DFT results

We ran DFT (LDA) on hexagonal Si$_3$C [P$\bar{6}$m2] and found that its DOS near E$_F$ (about ±0.4 eV) is 0.220 states/eV per atom.
We ran DFT (PBEsol) on a Zr-on-Ti substitution (Zr$_{Ti}$) (site 2 of 2) in rhombohedral Ti$_4$TaV$_3$C$_4$ [R3m] (1 in 8) and found that its DOS near E$_F$ (about ±0.4 eV) is 0.799 states/eV per atom.